Simulation summary

r²SCAN+rVV10 predicts that the nonpolar orthorhombic Pbcn polymorph of Hf0.5Zr0.5O2 at cation fractions of 6.25% Ga and 6.25% Ta (zero external stress, random alloy modelled by one Hf14Zr14Ga2Ta2O64 SQS) has an effective coordination number of Ga of 5.8, a mean bond length of Ga of 2.007 Å, an effective coordination number of Hf of 5.8, a mean bond length of Hf of 2.077 Å, an effective coordination number of Zr of 5.8 and a mean bond length of Zr of 2.094 Å.
r²SCAN+rVV10 predicts that layered hexagonal GaN alloyed with Lu (16.7% of the cation sublattice), flat layers imposed (pinned to the wurtzite polymorph's (0001) surface mesh, biaxial in-plane strain of -2%, cation disorder from a single Ga40Lu8N48 SQS) has an effective coordination number of Ga of 3.1, a mean bond length of Ga of 1.842 Å, an effective coordination number of Lu of 4.2, a mean bond length of Lu of 2.141 Å, an effective coordination number of N of 3.0 and a mean bond length of N of 1.864 Å.
r²SCAN+rVV10 gives Ti-substituted wurtzite GaN (cation-site fraction 12.5%) with compensating cation vacancies (cation-site fraction 4.17%) (zero external stress, random alloy modelled by one Ga40Ti6N48 SQS) an effective coordination number of Ga of 4.0, a mean bond length of Ga of 1.944 Å, an effective coordination number of Ti of 3.8, a mean bond length of Ti of 1.908 Å, an effective coordination number of N of 3.8 and a mean bond length of N of 1.939 Å.
r²SCAN+rVV10 gives Zn/Ti co-substituted wurtzite GaN with cation-site fractions of 12.5% Zn and 12.5% Ti (zero external stress, random alloy modelled by one Ga36Zn6Ti6N48 SQS) an effective coordination number of Ga of 3.9, a mean bond length of Ga of 1.944 Å, an effective coordination number of Ti of 3.9, a mean bond length of Ti of 1.926 Å, an effective coordination number of Zn of 3.9 and a mean bond length of Zn of 2.020 Å.
r²SCAN+rVV10 predicts that Ca/Hf co-substituted wurtzite GaN with cation-site fractions of 4.17% Ca and 4.17% Hf (zero external stress, random alloy modelled by one Ga44Ca2Hf2N48 SQS) has an effective coordination number of Ga of 4.0, a mean bond length of Ga of 1.949 Å, an effective coordination number of Ca of 4.0, a mean bond length of Ca of 2.243 Å, an effective coordination number of Hf of 4.0 and a mean bond length of Hf of 2.039 Å.
r²SCAN+rVV10 predicts that layered hexagonal GaN alloyed with Sc (4.17% of the cation sublattice), flat layers imposed (zero external stress, random alloy modelled by one Ga46Sc2N48 SQS) has an effective coordination number of Ga of 3.5, a mean bond length of Ga of 1.942 Å, an effective coordination number of Sc of 4.4, a mean bond length of Sc of 2.094 Å, an effective coordination number of N of 3.6 and a mean bond length of N of 1.947 Å.
r²SCAN+rVV10 gives aluminum- and gallium-doped Pca2_1 Hf0.5Zr0.5O2 with the two dopants on 6.25% and 6.25% of the cation sites respectively and 3.12% of the O sites vacant for charge compensation (zero external stress, random alloy modelled by one Hf14Zr14Al2Ga2O62 SQS) (remark: the polar phase is strongly distorted) an effective coordination number of Ga of 5.3, a mean bond length of Ga of 1.965 Å, an effective coordination number of O of 3.2 and a mean bond length of O of 2.092 Å.
r²SCAN+rVV10 gives wurtzite-structure GaN with 4.17% of its cation sites occupied by B ((0001) film, -2% biaxial strain, one Ga46B2N48 SQS) an effective coordination number of Ga of 4.0, a mean bond length of Ga of 1.922 Å, an effective coordination number of B of 4.0, a mean bond length of B of 1.636 Å, an effective coordination number of N of 3.8 and a mean bond length of N of 1.897 Å.
r²SCAN+rVV10 predicts that t-phase ZrO2 (P42/nmc) with 6.25% Ga (cation-site basis) and 1.56% compensating O vacancies (O-site basis) (zero external stress, random alloy modelled by one Zr30Ga2O63 SQS) has an effective coordination number of Ga of 4.0, a mean bond length of Ga of 1.893 Å, an effective coordination number of Zr of 6.6, a mean bond length of Zr of 2.148 Å, an effective coordination number of O of 3.2 and a mean bond length of O of 2.130 Å.
r²SCAN+rVV10 predicts that wurtzite-structure GaN with 33.3% of its cation sites occupied by Gd ((0001) film, 0% biaxial strain, one Ga32Gd16N48 SQS) has an effective coordination number of Ga of 3.9, a mean bond length of Ga of 1.975 Å, an effective coordination number of Gd of 4.0, a mean bond length of Gd of 2.262 Å, an effective coordination number of N of 3.5 and a mean bond length of N of 2.022 Å.
r²SCAN+rVV10 gives B1-phase Ga0.75Sc0.25N with Lu occupying 12.5% of cation sites (zero external stress, random alloy modelled by one Ga30Sc12Lu6N48 SQS) an effective coordination number of Ga of 5.8, a mean bond length of Ga of 2.142 Å, an effective coordination number of Sc of 5.9, a mean bond length of Sc of 2.207 Å, an effective coordination number of Lu of 5.9 and a mean bond length of Lu of 2.257 Å.
r²SCAN+rVV10 gives zinc blende Ga0.75Sc0.25N with Y on 12.5% of the cation sites (stress-free, one quasi-random Ga30Sc12Y6N48 cell) an effective coordination number of Ga of 4.0, a mean bond length of Ga of 1.970 Å, an effective coordination number of Sc of 4.0, a mean bond length of Sc of 2.079 Å, an effective coordination number of Y of 4.0 and a mean bond length of Y of 2.215 Å.
r²SCAN+rVV10 gives B1-phase GaN with Sc occupying 33.3% of cation sites (zero external stress, random alloy modelled by one Ga32Sc16N48 SQS) an effective coordination number of Ga of 5.9, a mean bond length of Ga of 2.133 Å, an effective coordination number of Sc of 5.9, a mean bond length of Sc of 2.194 Å, an effective coordination number of N of 5.9 and a mean bond length of N of 2.152 Å.
r²SCAN+rVV10 predicts that Ca/Ta co-substituted wurtzite GaN with cation-site fractions of 4.17% Ca and 2.08% Ta (zero external stress, random alloy modelled by one Ga45Ca2TaN48 SQS) has an effective coordination number of Ga of 4.0, a mean bond length of Ga of 1.947 Å, an effective coordination number of Ca of 4.0, a mean bond length of Ca of 2.236 Å, an effective coordination number of Ta of 4.0 and a mean bond length of Ta of 1.948 Å.
r²SCAN+rVV10 predicts that B1-phase GaN with Ca occupying 4.17% and Nb occupying 2.08% of cation sites (zero external stress, random alloy modelled by one Ga45Ca2NbN48 SQS) has an effective coordination number of Ga of 5.9, a mean bond length of Ga of 2.111 Å, an effective coordination number of Nb of 5.9, a mean bond length of Nb of 2.098 Å, an effective coordination number of Ca of 6.0 and a mean bond length of Ca of 2.296 Å.
r²SCAN+rVV10 predicts that layered hexagonal GaN alloyed with Sc (8.33% of the cation sublattice), flat layers imposed (pinned to the wurtzite polymorph's (0001) surface mesh, biaxial in-plane strain of -3%, cation disorder from a single Ga44Sc4N48 SQS) has an effective coordination number of Ga of 3.2, a mean bond length of Ga of 1.849 Å, an effective coordination number of Sc of 4.2, a mean bond length of Sc of 2.058 Å, an effective coordination number of N of 3.2 and a mean bond length of N of 1.857 Å.
r²SCAN+rVV10 gives layered hexagonal GaN alloyed with Sc (25% of the cation sublattice), flat layers imposed (pinned to the wurtzite polymorph's (0001) surface mesh, biaxial in-plane strain of -3%, cation disorder from a single Ga36Sc12N48 SQS) an effective coordination number of Ga of 3.1, a mean bond length of Ga of 1.831 Å, an effective coordination number of Sc of 3.9, a mean bond length of Sc of 2.031 Å, an effective coordination number of N of 3.1 and a mean bond length of N of 1.865 Å.
r²SCAN+rVV10 predicts that tetragonal (P42/nmc) ZrO2 with Ga on 12.5% of the cation sites and compensating vacancies on 3.12% of the O sites (clamped to the polar phase's (111) plane at +2% biaxial strain, in its own lowest orientation, one quasi-random Zr28Ga4O62 cell) (remark: the tetragonal cell is distorted, and is tetragonal only on average) has an effective coordination number of Ga of 4.4, a mean bond length of Ga of 1.923 Å, an effective coordination number of Zr of 6.4, a mean bond length of Zr of 2.143 Å, an effective coordination number of O of 3.1 and a mean bond length of O of 2.111 Å.
r²SCAN+rVV10 predicts that monoclinic Hf0.5Zr0.5O2, space group P21/c, doped with gallium (12.5% of cation sites) and containing 3.12% compensating oxygen vacancies (Hf14Zr14Ga4O62 SQS supercell, one configuration, matched to the polar phase's (111) plane at +2% biaxial strain, own lowest-energy orientation) has an effective coordination number of Ga of 5.1, a mean bond length of Ga of 1.960 Å, an effective coordination number of Hf of 6.6, a mean bond length of Hf of 2.119 Å, an effective coordination number of Zr of 6.5 and a mean bond length of Zr of 2.137 Å.
r²SCAN+rVV10 predicts that Ga,Sc-codoped t-Hf0.5Zr0.5O2 (P42/nmc) with 6.25% Ga and 6.25% Sc on the cation sublattice and 3.12% of O sites vacant for charge compensation (zero external stress, random alloy modelled by one Hf14Zr14Ga2Sc2O62 SQS) has an effective coordination number of Ga of 4.1, a mean bond length of Ga of 1.893 Å, an effective coordination number of Hf of 6.9, a mean bond length of Hf of 2.143 Å, an effective coordination number of Zr of 6.7 and a mean bond length of Zr of 2.151 Å.
r²SCAN+rVV10 gives Ga-doped antipolar orthorhombic Pbca Hf0.5Zr0.5O2 with 6.25% Ga on the cation sites and 1.56% charge-compensating O vacancies on the O sites (Hf15Zr15Ga2O63 SQS supercell, one configuration, matched to the polar phase's (111) plane at +2% biaxial strain, own lowest-energy orientation) an effective coordination number of Ga of 4.7, a mean bond length of Ga of 1.966 Å, an effective coordination number of Hf of 6.8, a mean bond length of Hf of 2.144 Å, an effective coordination number of Zr of 6.6 and a mean bond length of Zr of 2.152 Å.
r²SCAN+rVV10 gives zinc blende Ga0.75Sc0.25N with Gd on 2.08% of the cation sites (stress-free, one quasi-random Ga35Sc12GdN48 cell) an effective coordination number of Ga of 4.0, a mean bond length of Ga of 1.961 Å, an effective coordination number of Sc of 4.0, a mean bond length of Sc of 2.069 Å, an effective coordination number of Gd of 4.0 and a mean bond length of Gd of 2.218 Å.
r²SCAN+rVV10 predicts that Ga-doped antipolar orthorhombic Pbca HfO2 with 18.8% Ga on the cation sites and 4.69% charge-compensating O vacancies on the O sites (zero external stress, random alloy modelled by one Hf26Ga6O61 SQS) has an effective coordination number of Ga of 5.0, a mean bond length of Ga of 1.965 Å, an effective coordination number of Hf of 6.6, a mean bond length of Hf of 2.122 Å, an effective coordination number of O of 3.3 and a mean bond length of O of 2.088 Å.
r²SCAN+rVV10 gives Mg/Si co-substituted wurtzite GaN with cation-site fractions of 16.7% Mg and 16.7% Si (zero external stress, random alloy modelled by one Ga32Mg8Si8N48 SQS) an effective coordination number of Ga of 3.9, a mean bond length of Ga of 1.938 Å, an effective coordination number of Mg of 3.9, a mean bond length of Mg of 2.033 Å, an effective coordination number of Si of 3.9 and a mean bond length of Si of 1.773 Å.
r²SCAN+rVV10 gives ZB GaN containing 16.7% magnesium and 16.7% titanium (cation basis) (zero external stress, random alloy modelled by one Ga32Mg8Ti8N48 SQS) an effective coordination number of Ga of 3.9, a mean bond length of Ga of 1.949 Å, an effective coordination number of Ti of 4.0, a mean bond length of Ti of 1.923 Å, an effective coordination number of Mg of 4.0 and a mean bond length of Mg of 2.050 Å.
r²SCAN+rVV10 predicts that wurtzite GaN with Mg on 16.7% of the cation sites and Zr on 16.7% of the cation sites (stress-free, one quasi-random Ga32Mg8Zr8N48 cell) has an effective coordination number of Ga of 3.9, a mean bond length of Ga of 1.956 Å, an effective coordination number of Mg of 4.0, a mean bond length of Mg of 2.064 Å, an effective coordination number of Zr of 3.9 and a mean bond length of Zr of 2.064 Å.
r²SCAN+rVV10 gives wurtzite GaN with Ca on 8.33% of the cation sites and Ti on 8.33% of the cation sites ((0001) film at -2% biaxial strain, one quasi-random Ga40Ca4Ti4N48 cell) an effective coordination number of Ga of 3.9, a mean bond length of Ga of 1.932 Å, an effective coordination number of Ca of 4.0, a mean bond length of Ca of 2.234 Å, an effective coordination number of Ti of 3.9 and a mean bond length of Ti of 1.926 Å.
r²SCAN+rVV10 gives w-GaN ((0001) film, biaxial in-plane strain of 0%) an effective coordination number of Ga of 4.0, a mean bond length of Ga of 1.944 Å, an effective coordination number of N of 4.0 and a mean bond length of N of 1.944 Å.
r²SCAN+rVV10 predicts that rock salt GaN with Sc on 12.5% of the cation sites (stress-free, one quasi-random Ga42Sc6N48 cell) has an effective coordination number of Ga of 6.0, a mean bond length of Ga of 2.114 Å, an effective coordination number of Sc of 6.0, a mean bond length of Sc of 2.187 Å, an effective coordination number of N of 5.9 and a mean bond length of N of 2.122 Å.
r²SCAN+rVV10 gives wurtzite GaN with Sc on 50% of the cation sites ((0001) film at -1% biaxial strain, one quasi-random Ga24Sc24N48 cell) an effective coordination number of Ga of 4.0, a mean bond length of Ga of 1.961 Å, an effective coordination number of Sc of 4.0, a mean bond length of Sc of 2.079 Å, an effective coordination number of N of 3.9 and a mean bond length of N of 2.011 Å.
r²SCAN+rVV10 predicts that Ca/Si co-substituted wurtzite GaN with cation-site fractions of 16.7% Ca and 16.7% Si ((0001) film, +2% biaxial strain, one Ga32Ca8Si8N48 SQS) has an effective coordination number of Ga of 3.8, a mean bond length of Ga of 1.960 Å, an effective coordination number of Ca of 4.1, a mean bond length of Ca of 2.284 Å, an effective coordination number of Si of 3.8 and a mean bond length of Si of 1.786 Å.
r²SCAN+rVV10 gives Mg/Ge co-substituted wurtzite GaN with cation-site fractions of 16.7% Mg and 16.7% Ge (zero external stress, random alloy modelled by one Ga32Mg8Ge8N48 SQS) an effective coordination number of Ga of 3.9, a mean bond length of Ga of 1.943 Å, an effective coordination number of Mg of 3.9, a mean bond length of Mg of 2.038 Å, an effective coordination number of Ge of 3.9 and a mean bond length of Ge of 1.876 Å.